DFT results

1. C16H10ZnN4O2 (P-1), -2.4% uniaxial strain along [100]: r²SCAN+D3(BJ) (remark: doubtful: the cell isn't fully relaxed) volume per atom 9.7 Å^3/atom
2. AlCCr2 (R3m, no. 160): MACE-MPA-0 (machine-learned potential) Voigt–Reuss–Hill shear modulus 100.2 GPa, Young's modulus (Voigt–Reuss–Hill average) 252.1 GPa, elastic stiffness coefficient c11 315.5 GPa, elastic stiffness coefficient c12 101.8 GPa, elastic stiffness coefficient c13 108.9 GPa, elastic stiffness coefficient c33 290.7 GPa [measured: AlCCr2 (P63/mmc): shear modulus 116 GPa (sample of density 5.1 g/cm3); AlCCr2 (phase not stated): Young's modulus 288 GPa (polycrystal, 298 K, hot-pressed, dense, possible trace Cr7C3)]
3. HgMg5S4Se2 (P3m1, no. 156), (11-20)-plane biaxial strain: -4.5%: B1WC theoretical minimum vertical band gap 2.086 eV, median ħω of optical transitions 7.507 eV
4. CrAg5 (Cmmm): rVV10 (remark: doubtful: it includes the strain energy of another functional's geometry) formation energy per atom 0.24 eV per atom
5. F8Na3Ta (C2/c, no. 15), under an applied pressure of 4 GPa: DFT (LDA) theoretical band gap E_g 5.07 eV
6. Ba2NiPtS6 (Fm-3m, no. 225), under an applied pressure of 2 GPa: DFT-r2SCAN DOS within ~0.2 eV of E_F 1.034 states/eV per atom
7. Al2CoCrPt2Ti2 (Pmmm, no. 47): DFT-PBEsol formation energy per atom -0.65 eV per atom
8. HfS5TeZr2 (P1, no. 1), (001)-plane biaxial strain: +2%: LC-ωPBE theoretical minimum vertical band gap 6.628 eV
9. Au6BiSc (P4/mmm, no. 123): WC DOS within ~0.2 eV of E_F 0.461 states/eV per atom
10. CaSn2Te3 (P-3m1, no. 164), (0001)-plane biaxial strain: -1%: DFT-HSE06 (0001) out-of-plane strain 0.953 %
11. AgAu3In2Sn3 (P3m1, no. 156): WC (remark: doubtful) DOS within ~0.2 eV of E_F 0.305 states/eV per atom
12. MoN3Y (Ama2, no. 40): PET-OMAD-S (machine-learned potential) formation energy per atom -1.01 eV per atom
13. Tl2WBr6 (Fm-3m), -3% biaxial strain in the (111) plane: DFT-HSE06 (remark: doubtful: the cells may be in different spin or electronic states, so their differences needn't come from the stated change) DOS within ~0.2 eV of E_F 0.809 states/eV per atom, energy relative to the unstrained structure 1.638 meV per atom, average of the two in-plane principal stresses (tension taken as positive) -1.161 GPa
14. CoPd2Si4Ti2 (P-3m1, no. 164), uniaxial strain ∥ [11-20]: +0.8%: DFT-PBEsol volume per atom 15.3 Å^3/atom
15. Fe2ReSi3 (Cmmm, no. 65): MS-B86bl theoretical band gap E_g 0.00 eV
16. In4PSb3 (I222, no. 23): DFT-r2SCAN DOS within ~0.2 eV of E_F 0.381 states/eV per atom